Q: What does r2SCAN give for the 10 non-hydroxyl O atoms (those within 4 Å of the defect) at interstitial H (charge +1; as a hydroxyl; nearest metals Zn at 2.4 Å, Ga at 2.5 Å, In at 2.7 Å, Zn at 2.8 Å and Zn at 2.9 Å) in amorphous In-Ga-Zn oxide (In:Ga:Zn = 1:2:1) (remark: not checked against measurements; a learned potential made the glass; without the cell's charged background, about 0.2 eV higher per unit of positive charge)?
A: The mean initial-state chemical shift in O 1s binding energy with respect to the same sites in the defect-free host is 0.18 eV.

Task: estimate the r2SCAN result for the 13 non-hydroxyl O atoms (those within 4 Å of the defect) at interstitial H (charge -1; as a hydroxyl; nearest metals Ga at 2.4 Å, Ga at 2.6 Å, Ga at 2.9 Å, Zn at 3.0 Å and Ga at 3.1 Å) in amorphous oxide of Ga and Zn in the atomic ratio 2:1 (remark: not checked against measurements; a learned potential made the glass; metals trap two of the electrons; without the cell's charged background, about 0.2 eV higher per unit of positive charge).
Answer: mean initial-state chemical shift in O 1s binding energy with respect to the same sites in the defect-free host -0.09 eV

Q: What does r2SCAN give for the 12 O atoms (those within 4 Å of the defect) at an O vacancy (charge 0; the missing O was bonded to 1 In, 1 Ga and 2 Zn; nearest metals Ga at 1.7 Å, Zn at 2.0 Å, In at 2.4 Å, Zn at 2.5 Å and Ga at 3.2 Å) in amorphous In-Ga-Zn oxide (In:Ga:Zn = 3:2:1) (remark: not checked against measurements; a learned potential made the glass)?
A: The mean initial-state chemical shift in O 1s binding energy with respect to the same sites in the defect-free host is 0.02 eV.

Q: What does r2SCAN give for the 19 non-hydroxyl O atoms (those within 4 Å of the defect) at an O vacancy holding two H (charge +2; as one H on metal and a hydroxyl; the missing O was bonded to 2 In and 1 Ga; nearest metals Ga at 1.8 Å, In at 2.0 Å, In at 2.3 Å, In at 3.2 Å and In at 3.5 Å) in amorphous InGaZnO_x (In/Ga/Zn molar ratio 10/1/1) (remark: not checked against measurements; a learned potential made the glass; without the cell's charged background, about 0.2 eV higher per unit of positive charge)?
A: The mean initial-state chemical shift in O 1s binding energy with respect to the same sites in the defect-free host is 0.16 eV.

Q: What does r2SCAN give for the 13 O atoms (those within 4 Å of the defect) at an O vacancy (charge +2; the missing O was bonded to 3 In and 1 Ga; nearest metals In at 2.2 Å, Ga at 2.2 Å, In at 2.3 Å, In at 2.5 Å and In at 3.3 Å) in amorphous oxide of In and Ga in the atomic ratio 3:1 (remark: not checked against measurements; a learned potential made the glass; the structure isn't a minimum in HSE06; without the cell's charged background, about 0.2 eV higher per unit of positive charge)?
A: The mean initial-state chemical shift in O 1s binding energy with respect to the same sites in the defect-free host is 0.45 eV.

Task: estimate the r2SCAN result for the 12 O atoms (those within 4 Å of the defect) at an O vacancy (charge +2; the missing O was bonded to 4 In; nearest metals In at 2.2 Å, In at 2.6 Å, In at 2.7 Å, In at 2.8 Å and In at 3.6 Å) in amorphous In2O3 (a-In2O3) (remark: not checked against measurements; a learned potential made the glass; includes a lasting rearrangement of the glass; without the cell's charged background, about 0.2 eV higher per unit of positive charge).
Answer: mean initial-state chemical shift in O 1s binding energy with respect to the same sites in the defect-free host 0.13 eV

Q: What does r2SCAN give for the 13 O atoms (those within 4 Å of the defect) at an O vacancy (charge +2; the missing O was bonded to 4 In; nearest metals In at 2.2 Å, In at 2.4 Å, In at 2.5 Å, In at 2.8 Å and Zn at 3.3 Å) in amorphous InGaZnO_x (In/Ga/Zn molar ratio 3/1/1) (remark: not checked against measurements; a learned potential made the glass; includes a lasting rearrangement of the glass; without the cell's charged background, about 0.2 eV higher per unit of positive charge)?
A: The mean initial-state chemical shift in O 1s binding energy with respect to the same sites in the defect-free host is 0.12 eV.

Q: What does r2SCAN give for the 90 O atoms in amorphous In-Ga-Zn oxide (In:Ga:Zn = 5:1:6) (defect-free, quenched sample 6) (remark: not checked against measurements; a learned potential made the glass)?
A: The initial-state O 1s core-level shift (CLS) from the mean binding energy of all O sites, averaged over the 7 with 4 In nearest neighbours is 0.08 eV, the mean O 1s core-level binding-energy shift for the 4 sites with 1 In, 1 Ga and 1 Zn nearest neighbors (initial state, relative to the mean of all O sites) is -0.15 eV, the mean O 1s core-level binding-energy shift for the 5 sites with 1 In, 1 Ga and 2 Zn nearest neighbors (initial state, relative to the mean of all O sites) is 0.27 eV, the average initial-state O 1s binding energy shift of the 4 atoms bonded to 1 In and 2 Zn, relative to the average over all O atoms is -0.39 eV, the average initial-state O 1s binding energy shift of the 11 atoms bonded to 1 In and 3 Zn, relative to the average over all O atoms is -0.01 eV and the initial-state O 1s core-level shift (CLS) from the mean binding energy of all O sites, averaged over the 6 with 4 Zn nearest neighbours is 0.05 eV.

Task: estimate the r2SCAN result for the 10 non-hydroxyl O atoms (those within 4 Å of the defect) at interstitial H (charge -1; as a hydroxyl; nearest metals Zn at 2.4 Å, Zn at 2.5 Å, Ga at 2.9 Å, Ga at 3.2 Å and In at 3.3 Å) in amorphous InGaZnO_x (In/Ga/Zn molar ratio 3/1/2) (remark: not checked against measurements; a learned potential made the glass; it may ionize in a larger cell; metals trap two of the electrons, and in HSE06 such forms are almost never as stable as charge +1; includes a lasting rearrangement of the glass; without the cell's charged background, about 0.2 eV higher per unit of positive charge).
Answer: mean initial-state chemical shift in O 1s binding energy with respect to the same sites in the defect-free host -0.21 eV

Q: What does r2SCAN give for the 11 O atoms (those within 4 Å of the defect) at an O vacancy (charge +2; the missing O was bonded to 4 Zn; nearest metals Zn at 1.9 Å, Zn at 2.1 Å, Zn at 2.4 Å, Zn at 3.0 Å and Zn at 3.3 Å) in amorphous Ga-Zn oxide (Ga:Zn = 1:2) (remark: not checked against measurements; a learned potential made the glass; without the cell's charged background, about 0.2 eV higher per unit of positive charge)?
A: The mean initial-state chemical shift in O 1s binding energy with respect to the same sites in the defect-free host is 0.00 eV.

Task: estimate the r2SCAN result for the 13 O atoms (those within 4 Å of the defect) at interstitial H (charge -1; as H on metal; nearest metals Ga at 1.6 Å, In at 2.5 Å, Ga at 2.7 Å, Ga at 2.8 Å and In at 3.5 Å) in amorphous In-Ga oxide (In:Ga = 1:2) (remark: not checked against measurements; a learned potential made the glass; usually not the lowest form at this charge; includes a lasting rearrangement of the glass; without the cell's charged background, about 0.2 eV higher per unit of positive charge).
Answer: mean initial-state chemical shift in O 1s binding energy with respect to the same sites in the defect-free host -0.01 eV

Task: estimate the r2SCAN result for the 12 O atoms (those within 4 Å of the defect) at an O vacancy (charge 0; the missing O was bonded to 2 In and 1 Zn; nearest metals In at 1.8 Å, Zn at 2.0 Å, In at 2.1 Å, In at 3.5 Å and Ga at 3.5 Å) in amorphous InGaZnO_x (In/Ga/Zn molar ratio 4/2/3) (remark: not checked against measurements; a learned potential made the glass).
Answer: mean initial-state chemical shift in O 1s binding energy with respect to the same sites in the defect-free host 0.02 eV